* MgZn2Te3 in I-4m2, (100) surface, 6.5 Å film: WC valence band maximum below the vacuum level 5.35 eV
* magnesium germanium nitride (MgGeN₂) in I4̄2d, (110)-oriented surface, 8.3 Å film: rev-vdW-DF2 valence band maximum below the vacuum level 5.53 eV
* Ga₃Al₂NP₄ in Cm, (010)-oriented surface, 3.7 Å film: r²SCAN valence band maximum below the vacuum level 6.12 eV
* TlHfSe₂Cl in P2₁/m, (010)-oriented surface, 11.3 Å film: r²SCAN+rVV10 valence band maximum below the vacuum level 5.72 eV